Calculated properties

* amorphous In-Ga-Zn oxide (In:Ga:Zn = 1:3:2), O atom (bonded to 2 Ga and 1 Zn; to 2 Ga and 2 Zn without the defect; 2.90 Å from the defect) at an O vacancy (charge +2; the missing O was bonded to 2 Ga and 1 Zn; nearest metals Ga at 1.9 Å, Zn at 2.6 Å, Ga at 2.6 Å, Ga at 3.3 Å and Zn at 3.4 Å): LAK on r2SCAN geometries (remark: such values missed their lab check; a learned potential made the glass) C_Q (e²qQ/h) of ¹⁷O 4.89 MHz
* amorphous Y2Si2O7, one N2 molecule: transition-state theory on PBE0-D3(BJ) on r2SCAN+rVV10 geometries (remark: not checked against measurements; a learned potential made the glass; uncertain by an order of magnitude or more; a real film may be far more permeable; in some cells a lower path may be missing) median log10 gas permeability over 5 cells (mol·m⁻¹·s⁻¹·Pa⁻¹, dilute limit, 25 °C) -73.1, median log10 gas permeability over 5 cells (mol·m⁻¹·s⁻¹·Pa⁻¹, dilute limit, 200 °C) -51.9, median log10 gas permeability over 5 cells (mol·m⁻¹·s⁻¹·Pa⁻¹, dilute limit, 400 °C) -41.1, median log10 gas permeability over 5 cells (mol·m⁻¹·s⁻¹·Pa⁻¹, dilute limit, 900 °C) -30.1
* the aqueous cleavage of the Ge-O bond of Ge(OH)3-OGe(OH)3 (a cluster model of GeO2) by water, 6 further explicit waters, in pure water, associative path: PBE0-D3(BJ)/SMD//B3LYP-D4 (remark: this method missed its lab check; in ωB97M-V/SMD it lies below a neighboring minimum, so is no barrier from that side) G(TS2) − G(separated reactants) for H transfer at 25 °C 22.4 kJ mol⁻¹, Gibbs free energy of TS3 (H transfer) relative to the separated reactants at 25 °C 23.3 kJ mol⁻¹
* O-vacancy defect in a-In-Ga-Zn-O of metal composition In:Ga:Zn = 1:1:4 (atomic), structure 4, 156 atoms per cell: r2SCAN + transition-state theory (remark: a learned potential made the glass; not checked against measurements; corrected for the glass's own relaxation) log D (base 10, D in cm²/s) for the +2 charge state at 100 °C -21.0, log D (base 10, D in cm²/s) for the +2 charge state at 200 °C -16.9, log D (base 10, D in cm²/s) for the +2 charge state at 300 °C -14.1, log D (base 10, D in cm²/s) for the +2 charge state at 400 °C -12.1
* Si, monovacancy adjacent to a Te substitutional, charge 0, spin 1, about C3v symmetry, nucleus: Si with 4 Si at 2.35 to 2.37 Å, 2.37 Å from the atom with the most spin, mean of 6 alike: HSE06 (remark: the ground state is unsure; the isotropic part lacks core polarization) smallest-magnitude principal value of the ²⁹Si hyperfine tensor -7.45 MHz, intermediate-magnitude principal value of the ²⁹Si hyperfine tensor -8.25 MHz, largest-magnitude principal value of the ²⁹Si hyperfine tensor -14.8 MHz
* NH3-assisted hydrolysis of the Ge-H bond in GeH(SiH3)2-H, a SiGe cluster model, in water, adduct-free direct pathway, 1 M etchant, 3 added explicit waters: r2SCAN-D4/SMD//B3LYP-D4 (remark: this method missed its lab check; the change with temperature is unreliable; ωB97M-V's barriers for Ge and SiGe are far above those from measured etch rates) log10 k (Eyring, per bond, k in s⁻¹, 80 °C, 1 M etchant) -7.3
* La2Hf2O7 glass, reaction La-O + NH3 → La-NH2 + H-O of one molecule with one La-O bond, one 2.43 Å bond, chosen for its low-lying saddle point, between the attacked La (bonded to 5 O) and the leaving O (bonded to 1 Hf and 2 La, at 118° and 129° to the bond): r2SCAN+rVV10 (remark: barely checked against measurements; a learned potential made the glass; other bonds change too; probably about 0.2 eV too low, to judge by coupled cluster on molecules; the search is unsure in glasses with a metal; the attacked bond doesn't fully break) TS energy (relative to the isolated molecule and bare glass) 0.16 eV, barrier to reaction from the molecule's energetically most favourable state beside the bond 0.26 eV
* Ga3AlP4 (P-43m), Sn-on-P substitution, chemically ordered alloy, elemental reservoirs (Δμ_i = 0 for all species): rev-vdW-DF2 with HSE06 band edges (remark: not checked against measurements) formation energy with the Fermi level at midgap 2.33 eV, favoured charge state with the Fermi energy at the middle of the band gap -1 e
* amorphous Ga-Zn-O with Ga:Zn = 1:1, Zn atom (bonded to 4 O; 3.82 Å from the defect) at an O vacancy with one H 4.0 Å away (charge -1; as H on metal; the missing O was bonded to 2 Ga and 2 Zn; the metals nearest to the vacant site are Ga at 1.3 Å, Zn at 1.8 Å, Zn at 2.1 Å, Zn at 3.2 Å and Zn at 3.4 Å): r²SCAN (remark: such values missed their lab check; a learned potential made the glass; metals trap two of the electrons; the sign means little, as η is near 1) zinc-67 quadrupolar coupling C_Q 11.0 MHz, electric-field-gradient (EFG) asymmetry η 0.90
* alpha-quartz SiO2 (P3221), K interstitial defect adjacent to a C-on-Si substitution, charge 0, spin 1/2, about C1 symmetry, nucleus: K with 7 O at 2.35 to 2.80 Å and 1 C at 3.04 Å, part of the defect, 3.04 Å from the atom with the most spin: HSE06 (remark: the isotropic part lacks core polarization) Fermi contact hyperfine coupling of ³⁹K 3.41 MHz, anisotropic ³⁹K hyperfine constant b (A∥ = a + 2b) 0.24 MHz
* amorphous multicomponent oxide with In, Ga and Zn cations in a mole ratio of 10:1:1, O atom (bonded to 2 In and 1 Ga; 3.86 Å from the defect) at an O vacancy holding one H (charge -1; as H on metal; the missing O was bonded to 4 In; nearest metals In at 1.7 Å, In at 1.9 Å, In at 2.6 Å, In at 2.6 Å and In at 4.0 Å): LAK on r2SCAN geometries (remark: such values missed their lab check; a learned potential made the glass; it may ionize in a larger cell; metals trap two of the electrons, and in HSE06 such forms are almost never as stable as charge +1) C_Q (e²qQ/h) of ¹⁷O 4.75 MHz
* monoclinic ZrO2 (P21/c), Al on Zr's site next to interstitial H, charge -1, spin 1/2, about C1 symmetry, nucleus: Al with 6 O at 1.88 to 2.10 Å, part of the defect, 4.25 Å from the atom with the most spin: HSE06 (remark: this charge is never the stable one) ²⁷Al nuclear quadrupole coupling constant (NQCC) 5.71 MHz, EFG asymmetry (V_xx − V_yy)/V_zz 0.71, ∫(ρ↑ − ρ↓) dV over the atom's Voronoi cell 0.000 electrons
* HfF4(100) slab, reaction Hf(en)* + 4 F* → Hf vacancy + HfF4(en)(g) (en = ethylenediamine) at a top Hf atom (originally bonded to 6 F), simulation cell with a 1.52 nm² cross-section parallel to the surface: HSE06-D3(BJ)//r2SCAN+rVV10 (remark: not checked against measurements) E_des(etch product) 4.15 eV
* perovskite (BaTiO3)_8 containing 4 Ba-site Ca and 4 Ti-site Zr, one special quasirandom structure, stress-free, space group P1: r2SCAN+rVV10 (remark: not checked against measurements) average Ba bond length 2.812 Å, shortest Ba–ligand distance 2.615 Å, effective number of nearest neighbors around Ba 10.4, maximum Ba displacement from the ideal position 0.18 Å, average Ca bond length 2.526 Å, shortest Ca–ligand distance 2.344 Å
* formation of CH3CH2O* and H* from CH3CH2OH* on the Mo(110) slab with Cp preadsorbed at a surface density of 2.3 nm⁻², 1.75 nm² of surface per periodic cell: r2SCAN+rVV10//rev-vdW-DF2 (remark: the same calculation in rev-vdW-DF2 missed its lab check on clean surfaces' barriers; any barrier to entering the layer is left out) transition-state energy referenced to the vapour-phase reactant -0.61 eV
* reaction Ni(CH3CH(CH2)CH3)Cl* → Ni(CH3C(CH2)CH3)Cl* + H* on Al-terminated NiAl(100): harmonic transition-state theory on optB88-vdW//rev-vdW-DF2 (remark: the same calculation in rev-vdW-DF2 missed its lab check on barriers; the barrier may be too low, as DFT didn't follow the whole path) log10 of the forward rate constant in s⁻¹ at 200 °C 9.2, log10 of the forward rate constant in s⁻¹ at 300 °C 9.9, log10 of the forward rate constant in s⁻¹ at 400 °C 10.4
* rutile-type TiO2 with 1 substitutional Mg on the Ti sublattice and 1 vacancy on the O sublattice per 8-formula-unit cell, coherent epitaxial (101) film on SnO2, most stable of the arrangements tested, P1 structure, in the ideal rutile frame: r2SCAN+rVV10 (remark: not checked against measurements; for one orientation of the dopants; the film keeps a shear from its dopants' order) unit cell parameter a 4.721 Å, unit cell parameter b 4.748 Å, c-axis lattice constant 2.964 Å
* o-HfO2 (Pca21), N-on-O substitution adjacent to a Mg-on-Hf substitution, charge +3, at a 3-fold site of O, C1 symmetry, local vibrational mode: the 3rd highest of 3: r²SCAN (remark: its lab check passed, but had no case like this) harmonic vibrational frequency 857 cm-1, ν̃_harm (¹⁴N → ¹⁵N at the defect's N) 852 cm-1
* Si–C bond cleavage in the SiC or SiCO cluster model SiF3-CH2CH2SiH3 by HF2⁻ in aqueous solution, associative pathway, 3 additional explicit waters, etchant concentration 1 mol/L: PBE0-D3(BJ)/SMD//B3LYP-D4 (remark: this method missed its lab check; B3LYP-D4 and ωB97M-V disagree, so the saddle may be misplaced) Gibbs energy of activation at 25 °C taken as the largest increase from the reactants or any preceding minimum 115.5 kJ mol⁻¹, log10 k (Eyring, per bond, k in s⁻¹, 25 °C, 1 M etchant) -7.4
* HfZrO4 (Pc), W on Hf's site next to interstitial O, polar orthorhombic phase, Hf and Zr in alternate (001) planes, charge 0, at a 3-fold site of O, C1 symmetry, local vibrational mode: the 2nd highest of 2, mostly of atoms other than the defect's O: PBEsol at r2SCAN's lattice (remark: its lab check passed, but had no case like this; may lie within the host's longitudinal optical band) harmonic vibrational frequency 796 cm-1
* AlN, Pd-on-Al substitution, charge -2, spin 1/2, about Cs symmetry, nucleus: Al with 4 N at 1.89 Å, 5.04 Å from the atom with the most spin: r2SCAN on HSE06 geometries (remark: the isotropic part lacks core polarization) isotropic component of the aluminum-27 hyperfine interaction 11.9 MHz, axial part b of the aluminum-27 hyperfine interaction (A∥ = A_iso + 2b) 1.09 MHz
* InP, P-on-In antisite defect adjacent to a Mg-on-In substitution, charge 0, C1 symmetry, local vibrational mode: the 3rd highest of 12 found about its light atoms: r²SCAN (remark: further local modes may be missing; less sure, as it changed much with one k-point; may lie within the host's longitudinal optical band) harmonic wavenumber shift Δν̃ of the ²⁶Mg-labelled defect relative to the ²⁴Mg defect -1.6 cm-1
* gaseous Co(vtms)(CO)2(NO), name: dicarbonyl(nitrosyl)(vinyltrimethylsilane)cobalt: binary-encounter-Bethe (BEB) theory on Hartree-Fock orbitals with an ωB97M-V threshold (remark: not checked against measurements; its ionization threshold is unsure; spin-contaminated) ionization rate constant K_iz for Maxwellian electrons at T_e = 2 eV 4.7e-16 m³/s, ionization rate constant K_iz for Maxwellian electrons at T_e = 3 eV 3.7e-15 m³/s, ionization rate constant K_iz for Maxwellian electrons at T_e = 5 eV 2.6e-14 m³/s, ionization rate constant K_iz for Maxwellian electrons at T_e = 10 eV 1.5e-13 m³/s
* interfacial Ti in the Ir(111)/Ta-TaN(0001) coincidence interface (Ta-terminated TaN, WC structure type), A = 1.02 nm² per solute, coincidence lattice of 16:13 surface meshes, azimuthal rotation 13.9°, TaN strained by 2.7% and 2.7%: PBEsol (remark: not checked against measurements; an idealized interface, with no sites tried inside the TaN) ΔE_seg for the most stable segregation site, bulk Ir substitutional reference (negative = attractive) 0.11 eV